compound & space group & system & theory & remark & result \\
\hline
gas-phase dissociative electron attachment e⁻ + NiCp → Ni⁻ + Cp & - & - & ωB97M-V//ωB97X-D3(BJ) & not checked against measurements & E_th (thermochemical, 0 K) 1.87 eV \\
4-atom palladium nucleus on the clean monoclinic HfO₂(1̄11) surface & - & most favorable adsorption geometry found, cluster unreacted with the surface & DFT (PBEsol) & the same calculation in r2SCAN+rVV10 missed its lab check & binding energy per atom relative to isolated adatoms (positive = bound) 0.65 eV; E_(N−1) + E_1 − E_N (adsorbed clusters and isolated adatom) 1.45 eV; per-atom energy with the bulk metal as zero 1.49 eV; per-atom atomization energy of the supported cluster, to free atoms and the bare surface 2.96 eV; fragmentation energy into adsorbed clusters of 2 and 2 atoms 2.06 eV \\
B-substituted wurtzite AlN (8.33% cation-site substitution) & - & (0001) film, +1% biaxial strain, one Al₄₄B₄N₄₈ SQS & r2SCAN+rVV10 & - & mean in-plane Born effective charge of Al (plane normal to c) 2.53 e; Z*_33(Al), mean, with axis 3 along c 2.71 e; mean in-plane Born effective charge of B (plane normal to c) 2.38 e; Z*_33(B), mean, with axis 3 along c 2.33 e; mean in-plane Born effective charge of N (plane normal to c) -2.52 e; Z*_33(N), mean, with axis 3 along c -2.68 e \\
tetragonal MgF₂ & - & Siᵢ defect & r2SCAN meta-GGA & - & silicon Bader net charge at a total defect charge of +4 3.43 e; silicon Bader net charge at a total defect charge of +1 1.06 e; silicon Bader net charge at a total defect charge of 0 0.25 e; silicon Bader net charge at a total defect charge of -1 -0.52 e; silicon Bader net charge at a total defect charge of -2 -1.32 e; silicon Bader net charge at a total defect charge of -3 -2.05 e \\
gas-phase dissociative ionization e⁻ + InMe(OMe)2 → InMe(OMe)⁺ + OCH3 + 2 e⁻ & - & - & ωB97M-V//ωB97X-D3(BJ) & not checked against measurements & E_th (thermochemical, 0 K) 9.63 eV \\
a-InGaZnO₄ (low density, 5.53 g/cc) & - & O atom (bonded to 3 In and 1 Zn; 2.75 Å from the defect) at an O vacancy holding one H (charge -1; as H on metal; the missing O was bonded to 2 In and 1 Zn; nearest metals In at 2.0 Å, In at 2.1 Å, Zn at 2.7 Å, Zn at 3.5 Å and In at 3.6 Å) & r2SCAN meta-GGA & not checked against measurements; a learned potential made the glass; it may ionize in a larger cell; metals trap two of the electrons, and in HSE06 such forms are almost never as stable as charge +1; without the cell's charged background, about 0.2 eV higher per unit of positive charge; with the core hole its sign may differ & O 1s BE shift (initial state only) vs. mean O BE of the defect-free film -0.17 eV; change in the atom's initial-state O 1s binding energy on introducing the defect 0.03 eV \\
gaseous Ta(NtBu)(NEt2)2⁺ & - & singlet, rearranged, cation of: (tert-butylimido)bis(diethylamido)tantalum & ωB97X-D3(BJ) & - & d_min(Ta–N) 1.752 angstrom \\
(2×1) Si(100) with H on every dimer atom, one each, plus 2.5 adsorbed HF per nm² & - & 1.18 nm² slab cell & r2SCAN+rVV10 & a rebuilt layer, which a real surface needn't reach; from a provisional projection & average F–Si ICOHP of added F bonded to 1 Si -8.65 eV; average covalent bond order ICOBI between F and Si for newly added F bonded to 1 Si 0.67 \\
gaseous Al(NCO) & - & name: (isocyanato)aluminium & ωB97X-D3(BJ) & - & energy of zero-point vibrations 0.359 eV; lowest harmonic vibrational frequency 56 cm⁻¹; highest harmonic vibrational frequency 2346 cm⁻¹ \\
oxidative addition reaction [Ru(tmm)(CO)₂] + CH₃OH → [RuH(CH₃O)(tmm)(CO)₂] in the gas phase & - & tmm: trimethylenemethane & PBE0-D3(BJ)//ωB97X-D3(BJ) & the same calculation in ωB97M-V missed its lab check on transition metals' reaction enthalpies; a species has a lower, rearranged form & H(products) − H(reactants) at 298 K 70.5 kJ/mol \\
α-cristobalite SiO₂(101) slab terminated by 4.9 single Si–OH groups per nm² of surface & - & etch step (*O)3SiH + HF(g) → (*O)2SiHF + *OH (HF breaking the Si-O back bond), A_cell = 1.63 nm² & HSE06-D3(BJ)//r2SCAN+rVV10 & r2SCAN+rVV10 missed its lab check on barriers & activation energy E_a with respect to the adsorbed reactant state 1.53 eV; E_TS (relative to separated reactants) 0.89 eV; E_a (reverse) 0.80 eV \\
monoclinic (P21/c) ZrO2 with Ce on 9.38% of the cation sites & - & stress-free, one quasi-random Zr29Ce3O64 cell & r2SCAN+rVV10 & - & monoclinic β angle 98.9 degrees; volume per cation site 35.78 Å3 \\
CrB-type NiB & - & (100) surface orientation, in-plane transport direction orthogonal to [001], no grain boundaries, purely diffuse surface scattering & r2SCAN + a Boltzmann size-effect model & not checked against measurements; its bulk resistivity comes from a calculation that missed its lab check & ρ(295 K) of a square wire, w = h = 5 nm 37.0 uOhm cm; ρ(295 K) of a square wire, w = h = 10 nm 22.7 uOhm cm; ρ(295 K) of a square wire, w = h = 20 nm 15.7 uOhm cm \\
In-Ga-Zn oxide (amorphous, 1:3:2 metal atomic ratio) & - & O vacancy holding one H (charge 0; as H on metal; the missing O was bonded to 2 Ga and 1 Zn; nearest metals Ga at 1.7 Å, Zn at 2.0 Å, Ga at 2.8 Å, Ga at 3.3 Å and Ga at 3.3 Å) & r2SCAN meta-GGA & not checked against measurements; a learned potential made the glass; it may ionize in a larger cell; this form is never the stable one in HSE06 & standard deviation σ of the entire In, Ga and H hyperfine pattern in ESR 80.1 mT; standard deviation of the full EPR spectrum due to In, Ga and H hyperfine splittings excluding the largest-contributing nucleus 28.4 mT; normalized participation ratio of the spin density (~170-atom cell) 0.039 \\
a-Si₃N₄ slab terminated by NH₂ (4.3 nm⁻²) and NH (4.3 nm⁻²) & - & reaction [C5H7O2]* + MoCp2H2 → H* + [C5H7O2]MoH(C5H5)2 (MoCp2H2 = bis(cyclopentadienyl)dihydridomolybdenum) at a full inhibitor layer of acetylacetone (enol) (bound by Hacac + NH2* → C5H7O2* + NH3; 3.4 per nm²), less one molecule per cell,, surface cell area 1.16 nm², p = 10 Pa & transition-state theory on r2SCAN+rVV10 & not checked against measurements; a higher saddle may lie on the way; a spectator ligand has slipped on or left its metal; an unconfirmed saddle; its edge-sharing tetrahedra may be unusually reactive; one patch of a glass that a learned potential made; the separated products may be too high; the slab has a lower form; with estimated vibrations & log10 of net reaction events per site per second at 150 °C, disregarding competing reactions -48.5; log10 of net reaction events per site per second at 250 °C, disregarding competing reactions -39.5; log10 of net reaction events per site per second at 350 °C, disregarding competing reactions -33.4 \\
GaN & P63mc & cleavage on the (10-10) plane, wurtzite structure, cut between atomic planes 1.84 Å apart, with Ga and N outermost on both sides & r2SCAN meta-GGA & - & tensile stress across the cleavage plane when rigidly opened by 0.15 Å 24.3 GPa; tensile stress across the cleavage plane when rigidly opened by 0.3 Å 35.0 GPa; tensile stress across the cleavage plane when rigidly opened by 0.45 Å 37.7 GPa; tensile stress across the cleavage plane when rigidly opened by 0.6 Å 35.9 GPa; tensile stress across the cleavage plane when rigidly opened by 0.8 Å 31.5 GPa; tensile stress across the cleavage plane when rigidly opened by 1.05 Å 24.1 GPa \\
gas-phase ion-pair formation e⁻ + Al(iPr)Cl → AlCl⁻ + iPr⁺ + e⁻ & - & - & ωB97M-V//ωB97X-D3(BJ) & not checked against measurements & E_th (thermochemical, 0 K) 8.14 eV \\
gaseous Mn(EtCp)2 & - & name: bis(ethylcyclopentadienyl)manganese & ωB97M-V//ωB97X-D3(BJ) & a ground state's spin is unsure & Mn 3d character of the orbital vacated on vertical ionization 91 %; Mn 4s character of the orbital vacated on vertical ionization 4 %; root-mean-square radius of the orbital emptied on vertical ionisation 1.1 angstrom \\
reaction MoI₂* + H* → MoI* + HI* on the Mo(111) surface & - & - & RPBE//rev-vdW-DF2 & this method puts whole depositions too far uphill & Δ_rE for separately adsorbed species 2.39 eV \\
substitutional B at the Co site 0.9 Å below the Co/Si-terminated CoSi(100) surface & - & B does not stay on-site when relaxed & BEEF-vdW on rescaled rev-vdW-DF2 geometries & the same calculation in rev-vdW-DF2 missed its lab check on pure metals; the clean slab may be magnetic & E_sub (B from BH₃(g) − 3/2 H₂(g), Co to FM bulk Co) 1.55 eV \\
shorted MIM capacitor with a wurtzite Al₀.₆₇Sc₀.₃₃N(0001) dielectric and Ta(110) electrodes & - & 8 cation planes thick, ordered alloy with zigzag chains of the rarer cation, bcc Ta strained to fit the film, single domain, at the interface that the polarization points toward & r2SCAN+rVV10 & not checked against measurements; the electrode is strained by up to 5.2%; an interface reacted & N_contacts/A for N(film)–Ta(electrode) 6.0 per nm²; minimum N(film)–Ta(electrode) interatomic distance d_min 2.64 angstrom; mean contact distance between the film's nitrogen and the electrode's tantalum atoms 2.78 angstrom; N_contacts/A for Al(film)–Ta(electrode) 20.5 per nm²; minimum Al(film)–Ta(electrode) interatomic distance d_min 2.83 angstrom; mean contact distance between the film's aluminum and the electrode's tantalum atoms 2.95 angstrom \\
reaction Ta(N(CH3)2)3(NH2)* → Ta(N(CH3)2)3(NH)* + H* on N-terminated ε-TaN(10-11) & - & - & harmonic transition-state theory on RPBE//rev-vdW-DF2 & - & log10 k_fwd (s⁻¹) at 200 °C 5.9; log10 k_fwd (s⁻¹) at 300 °C 7.2; log10 k_fwd (s⁻¹) at 400 °C 8.1; log10 of the reverse reaction rate per site in s⁻¹ at unit coverages and 300 °C -7.2 \\
HCOO adsorbed on O-precovered Ru(0001) with 11.8 O atoms per nm² & - & slab cell with a surface area of 1.02 nm² & rev-vdW-DF2 & - & shortest O–Ru bond length between adsorbate and surface 2.09 angstrom; maximum O-C bond length within the adsorbate 1.27 angstrom; C–H bond distance in the adsorbate 1.10 angstrom \\
regular Al-O bond near the interface of Al2O3 on Al0.25Ga0.75N(0001) & - & 1.6 Å into the amorphous Al2O3 from interface 1, the Ga face, (0001), of Al0.25Ga0.75N against Al2O3, total charge 0, reaction: among the atoms of Al-O + H2O, a step that breaks Ga-O, O-Al, O-Al, Al-O and O-H and forms Ga-O, Al-O, O-H, O-Al, Al-O, Al-O and Al-O & r2SCAN+rVV10 & one path at one site in one model; a more direct path may be much lower; more than one step, with one saddle converged; not checked against measurements & forward energy barrier 0.66 eV; E_TS − E_FS 1.31 eV \\